Simulation summary

Task: estimate the LAK on r²SCAN geometries result for an O atom (bonded to 3 Ga; 3.76 Å from the defect) at an O vacancy (charge +2; the missing O was bonded to 3 Ga; nearest metals Ga at 1.8 Å, Ga at 2.3 Å, Ga at 2.4 Å, Ga at 2.5 Å and In at 3.5 Å) in amorphous In-Ga mixed oxide with a molar In-to-Ga ratio of 1:5 (remark: such values missed their lab check; a learned potential made the glass).
Answer: ¹⁷O quadrupole coupling C_Q (eQV_zz/h) 4.95 MHz

Task: estimate the HSE06 on r²SCAN geometries result for an O atom (bonded to 1 Ga and 2 Zn; 3.23 Å from the defect) at an O vacancy (charge +2; the missing O was bonded to 2 Ga and 2 Zn; nearest metals Ga at 1.7 Å, Zn at 2.1 Å, Ga at 2.5 Å, Zn at 2.7 Å and Ga at 3.1 Å) in underdense amorphous InGaZnO4 of density 4.75 g/cm³ (remark: such values missed their lab check; a learned potential made the glass; includes a lasting rearrangement of the glass).
Answer: ¹⁷O quadrupole coupling C_Q (eQV_zz/h) 5.46 MHz

Task: estimate the HSE06 on r²SCAN geometries result for an O atom (bonded to 3 In and 1 Ga; 3.30 Å from the defect) at an O vacancy (charge 0; the missing O was bonded to 2 In and 2 Ga; nearest metals Ga at 1.6 Å, In at 2.1 Å, Ga at 2.2 Å, In at 2.4 Å and Ga at 3.4 Å) in amorphous In-Ga mixed oxide with a molar In-to-Ga ratio of 2:1 (remark: such values missed their lab check; a learned potential made the glass; the structure isn't a minimum in HSE06).
Answer: ¹⁷O quadrupole coupling C_Q (eQV_zz/h) -3.05 MHz

Task: estimate the LAK on r²SCAN geometries result for an O atom (bonded to 3 In and 1 Ga; 2.71 Å from the defect) at an O vacancy holding one H (charge -1; as H on metal; the missing O was bonded to 1 In and 3 Ga; nearest metals In at 1.5 Å, Ga at 1.7 Å, Ga at 2.1 Å, Ga at 2.7 Å and Ga at 3.0 Å) in amorphous In-Ga mixed oxide with a molar In-to-Ga ratio of 1:1 (remark: such values missed their lab check; a learned potential made the glass; metals trap two of the electrons, and in HSE06 such forms are almost never as stable as charge +1; includes a lasting rearrangement of the glass).
Answer: ¹⁷O quadrupole coupling C_Q (eQV_zz/h) -1.36 MHz

Q: What does HSE06 on r²SCAN geometries give for an O atom (bonded to 3 Ga; 2.66 Å from the defect) at interstitial H (charge -1; as a hydroxyl; nearest metals Ga at 2.4 Å, Ga at 2.6 Å, Ga at 2.7 Å, Zn at 3.0 Å and Ga at 3.2 Å) in amorphous Ga-Zn mixed oxide with a molar Ga-to-Zn ratio of 5:1 (remark: such values missed their lab check; a learned potential made the glass; metals trap two of the electrons)?
A: The ¹⁷O quadrupole coupling C_Q (eQV_zz/h) is 5.23 MHz.

Task: estimate the LAK on r²SCAN geometries result for an O atom (bonded to 2 In and 1 Ga; to 2 In, 1 Ga and 1 Zn without the defect; 2.87 Å from the defect) at interstitial H (charge -1; as a hydroxyl; nearest metals Ga at 2.5 Å, In at 2.7 Å, In at 2.8 Å, In at 3.0 Å and Ga at 3.0 Å) in amorphous In-Ga-Zn-O (In:Ga:Zn = 2:3:1) (remark: such values missed their lab check; a learned potential made the glass; it may ionize in a larger cell; metals trap two of the electrons, and in HSE06 such forms are almost never as stable as charge +1).
Answer: ¹⁷O quadrupole coupling C_Q (eQV_zz/h) 5.36 MHz

Task: estimate the r²SCAN with semicore states result for an O atom (bonded to 3 In and 1 Zn at 2.04 to 2.27 Å) in amorphous In-Zn mixed oxide with a molar In-to-Zn ratio of 2:1 (defect-free, quenched sample 8) (remark: such values missed their lab check; a learned potential made the glass).
Answer: ¹⁷O quadrupole coupling C_Q (eQV_zz/h) 2.22 MHz

Task: estimate the DFT (r2SCAN) result for an O atom (bonded to 2 In, 1 Ga and 1 Zn; 2.52 Å from the defect) at an O vacancy holding one H (charge -1; as H on metal; the missing O was bonded to 1 In, 2 Ga and 1 Zn; nearest metals Ga at 1.8 Å, In at 1.9 Å, Ga at 2.3 Å, Zn at 2.3 Å and Ga at 3.5 Å) in amorphous In-Ga-Zn oxide (In:Ga:Zn = 3:2:1) (remark: such values missed their lab check; a learned potential made the glass; metals trap two of the electrons, and in HSE06 such forms are almost never as stable as charge +1).
Answer: ¹⁷O quadrupole coupling C_Q (eQV_zz/h) 2.36 MHz and quadrupolar asymmetry parameter ηQ 0.14